Compound, Symmetry, Functional, Result, measured
potassium tin tantalum sulfide KSnTaS5, "P1, triclinic", "r2SCAN, of the electrons alone, at long wavelengths", birefringence 0.564; refractive index 2.431, -
omeiite (OsAs2), "Pnnm, orthorhombic", r2SCAN, calculated band gap 0.80 eV, "optical gap 0.9 eV (298 K, approximate, diffuse reflectance)"